Simulation summary

- rhombohedral CsClF2 in R-3m: PBEsol formation enthalpy -1.8 eV atom⁻¹
- rhombohedral SbAlPAs in R3m: r2SCAN-L (remark: doubtful: it includes the strain energy of another functional's geometry) formation enthalpy 0.1 eV atom⁻¹
- cubic Mn8O in Fm-3m: LDA (remark: doubtful: the cell isn't fully relaxed) formation enthalpy -0.3 eV atom⁻¹
- monoclinic Sb8SeS5 in C2/m: rev-vdW-DF2 formation enthalpy -0.2 eV atom⁻¹
- monoclinic CaAlCl5 in C2/c: r²SCAN formation enthalpy -2.1 eV atom⁻¹
- orthorhombic TaCoP in Pnma: PBEsol formation enthalpy -0.9 eV atom⁻¹
- trigonal Sn3SSe3Te2 in P3m1: r2SCAN+D3(BJ) formation enthalpy -0.3 eV atom⁻¹
- cubic RbPbRhF6 in F-43m: MS2 (remark: doubtful: it includes the strain energy of another functional's geometry) formation enthalpy -2.0 eV atom⁻¹
- tetragonal CrRh4CoAl2 in P4/mmm: LDA formation enthalpy -0.4 eV atom⁻¹
- rhombohedral Pb2MgSn2Te5 in R-3m: PET-OMat-S (machine-learned potential) formation enthalpy -0.4 eV atom⁻¹
- tetragonal Hf4CN in I4_1md: r²SCAN formation enthalpy -1.1 eV atom⁻¹
- monoclinic AuAgC4P4 in P2/c: r²SCAN (remark: doubtful: it includes the strain energy of another functional's geometry) formation enthalpy 1.3 eV atom⁻¹